Calculated properties

r2SCAN+rVV10 gives the reaction W-O + H2S → W-SH + H-O of one molecule with one W-O bond in WO3 with an amorphous structure (at one 2.02 Å bond picked as typical, with the attacked W bonded to 5 O, and the leaving O to 2 W at an angle of 170° to the bond, at the transition state) (remark: a learned potential made the glass; its cells are open ones, with large voids; the attacked bond doesn't fully break) a W(attacked)–O(leaving) distance of 2.42 Å, a W–S distance (attacked atom to the molecule's S) of 2.58 Å, a separation of the migrating hydrogen from the molecule-derived sulfur of 1.87 Å and a d(O_leaving–H_transferred) of 1.07 Å.